First-principles data

With r2SCAN+rVV10, we obtain for Cs2AgBiSe3 (space group P213) a net spin moment of 0.0 μ_B/atom. Calculations on AgMo₃O₁₀ (silver molybdenum oxide) (space group No. 13) with r2SCAN+U yield a net spin moment of 0.0 μ_B/atom. With DFT (r2SCAN), we obtain for TiW7As2 (space group Pmma) a net spin moment of 0.0 μ_B/atom. Calculations on GeSi3HBr (space group P21/m) with hybrid DFT (HSE06) yield a net spin moment of 0.0 μ_B/atom. Calculations on LiMg₂AsI₂ (space group No. 164) with r2SCAN+rVV10 yield a net spin moment of 0.0 μ_B/atom. Calculations on LaYTeO₆ (space group No. 19) with DFT (r2SCAN) yield a net spin moment of 0.0 μ_B/atom. With DFT (r2SCAN), we obtain for Ni5Ir2Al5GeSi2 (space group R3m) a net spin moment of 0.0 μ_B/atom. Calculations on Sr₇Cu₁₆ZnO₂₄ (strontium copper zinc oxide) (space group No. 1) with DFT (r2SCAN) yield a net spin moment of 0.0 μ_B/atom. With r2SCAN+rVV10, we obtain for PdPtSb2Se2 (space group P21) a net spin moment of 0.0 μ_B/atom. With DFT (r2SCAN), we obtain for Sc4V6C9 (space group Cm) a net spin moment of 0.0 μ_B/atom. With r2SCAN+rVV10, we obtain for Cs₂NaCaH₅ (cesium sodium calcium hydride) (space group No. 107) a net spin moment of 0.0 μ_B/atom. With DFT (r2SCAN), we obtain for Zr₂BeGe₃Se (space group No. 129) a net spin moment of 0.0 μ_B/atom. Calculations on intermetallic Mn₄Al₅Bi (space group No. 129) with DFT (r2SCAN) yield a net spin moment of 0.0 μ_B/atom. Calculations on CsPaO₃ (cesium protactinium oxide) (space group No. 221) with DFT (r2SCAN) yield a net spin moment of 0.0 μ_B/atom. With DFT (r2SCAN), we obtain for Sc₂ZrRu₂CuAg (space group No. 107) a net spin moment of 0.0 μ_B/atom. Calculations on Ni₇CuSi₄ (nickel copper silicide) (space group No. 6) with DFT (r2SCAN) yield a net spin moment of 0.0 μ_B/atom. With DFT (r2SCAN), we obtain for intermetallic Zr₄CoGa (space group No. 124) a net spin moment of 0.0 μ_B/atom. Calculations on Ag₁₅InAl₁₆Te₈S₂₄ (space group No. 1) with r2SCANh yield a net spin moment of 0.0 μ_B/atom. Calculations on NaCuS₂ (sodium copper sulfide) (space group No. 12) with DFT (r2SCAN) yield a net spin moment of 0.0 μ_B/atom. With r2SCAN+rVV10, we obtain for V₇CH₃Se₁₄ (space group No. 143) (remark: the magnetic order is undecided) a net spin moment of 0.3 μ_B/atom. With r2SCAN+rVV10, we obtain for K₂Sr₂Mg₅Ti₂Sb₆TeO₃₀ (space group No. 143) a net spin moment of 0.0 μ_B/atom. With DFT-PBEsol, we obtain for Sr₂ZnO₃ (strontium zinc oxide) (space group No. 71) a net spin moment of 0.0 μ_B/atom. With r2SCAN+rVV10, we obtain for Mg4NiTe4 (space group R3m) a net spin moment of 0.0 μ_B/atom. With r2SCAN+rVV10, we obtain for RbCdBr₃ (rubidium cadmium bromide) (space group No. 62) a net spin moment of 0.0 μ_B/atom. With DFT (r2SCAN), we obtain for LiSc2C (space group P3m1) (remark: the magnetic order is undecided) a net spin moment of 0.2 μ_B/atom. With DFT-PBEsol, we obtain for LiHf₂N₃ (lithium hafnium nitride) (space group No. 164) a net spin moment of 0.0 μ_B/atom. With r2SCAN+rVV10, we obtain for SnTe₂ (tin telluride) (space group No. 58) a net spin moment of 0.0 μ_B/atom. With r2SCAN+rVV10, we obtain for BiAuS₂ (bismuth gold sulfide) (space group No. 152) a net spin moment of 0.0 μ_B/atom. With DFT (r2SCAN), we obtain for intermetallic Hf₂RuPb₂ (space group No. 139) a net spin moment of 0.0 μ_B/atom. With DFT (r2SCAN), we obtain for Ba₂SrB₂N₄ (space group No. 227) a net spin moment of 0.0 μ_B/atom. Calculations on SrLaMnAlO₆ (space group No. 216) with r2SCAN+rVV10 yield a net spin moment of 0.0 μ_B/atom. With DFT-PBEsol, we obtain for LiZr₃Ni₂N (lithium zirconium nickel nitride) (space group No. 227) a net spin moment of 0.0 μ_B/atom.